Calculated properties

PBEsol+SOC predicts that NaNdO<sub>2</sub> [R-3m] (at 3 gigapascals) has a density of states N(E) averaged over approximately E<sub>F</sub> ± 0.2 eV of 1.059 states/eV per atom, a max. atomic spin moment m<sub>s</sub> of 2.793 Bohr magnetons and a maximum on-site orbital magnetic moment (absolute value) of 1.680 Bohr magnetons.
r²SCAN gives tetragonal Pb2HfNbO6 [No. 139] a lattice parameter a of 5.792 Å, a length of lattice vector c of 8.197 Å, a crystal density of 9.444 g cm⁻³ and an average nearest-neighbor distance of 2.198 Å.
r²SCAN+rVV10 gives SnBrI [Pnma] (remark: doubtful) a directional harmonic mean hole mass ⟨1/m<sub>h</sub>*⟩⁻¹ of 0.583 m_0.
GGA-PBEsol gives Ta<sub>2</sub>Nb<sub>2</sub>VN<sub>5</sub> [P-6m2] (-1.5% (0001) biaxial strain) a volume of 10.0 Å^3/atom.
HSE predicts that KYHfTiO<sub>6</sub> [F-43m] (cell parameters taken from KLaHfTiO<sub>6</sub>) has a theoretical band-gap energy of 3.73 eV.
SevenNet-0 (machine-learned potential) gives Mg<sub>5</sub>MnPt<sub>6</sub> [Immm] (remark: not the ground state) a lowest Γ-point phonon frequency excluding acoustic modes (imaginary reported as negative) of 67.52 cm⁻¹.
TASK gives Co<sub>2</sub>BiSbO<sub>6</sub> [R-3] a density of states N(E) averaged over approximately E<sub>F</sub> ± 0.2 eV of 0.666 states/eV per atom, a spin polarization near E<sub>F</sub> of -100 % and a max. atomic spin moment m<sub>s</sub> of 2.669 Bohr magnetons.
r²SCAN gives ordered Mg<sub>0.5</sub>Zn<sub>0.5</sub>Te [Pmn2<sub>1</sub>] (+3% uniaxial strain parallel to [100]) an elastic strain energy of 4.333 meV/atom and a uniaxial tensile stress (negative in compression) of 1.441 GPa.
r²SCAN predicts that CaLaPd<sub>2</sub>As<sub>2</sub> [P-3m1] (cell parameters taken from BaLaPd<sub>2</sub>As<sub>2</sub>) has a density of states N(E) averaged over approximately E<sub>F</sub> ± 0.2 eV of 0.233 states/eV per atom.
r²SCAN gives TiGe<sub>3</sub> [Cmcm] an E<sub>form</sub> of -0.19 eV/atom.
SOGGA11 gives Mo<sub>3</sub>Ga<sub>2</sub> [P4/mbm] (cell parameters taken from Mo<sub>3</sub>Al<sub>2</sub>) a reflectance (589 nm) of 50.77 %, an index of refraction at 589 nm of 4.164, an Im(ñ) at 589 nm of 2.676, an index of refraction at 193 nm of 1.593 and an Im(ñ) at 193 nm of 1.553.
HLE16 predicts that Na2HgSnSe4 [I-42m] (remark: doubtful) has a directional harmonic mean hole mass ⟨1/m<sub>h</sub>*⟩⁻¹ of 0.992 m_0.
HSE gives BaSrCa<sub>2</sub>Sb<sub>2</sub>O [I4mm] a CBM effective mass of 0.21 m_0.
r²SCAN+rVV10 predicts that V2MoSe6 [P-6m2] has a volume of 21.3 Å^3/atom.
r²SCAN predicts that BaLa<sub>5</sub>Se<sub>8</sub> [I-4] has an E<sub>form</sub> of -2.33 eV/atom.
SevenNet-0 (machine-learned potential) gives Sn<sub>3</sub>Bi [I-42d] a C11 of 55.50 GPa, a C12 of 37.00 GPa, a C13 of 25.84 GPa, a C33 of 66.70 GPa and a C44 of 1.32 GPa.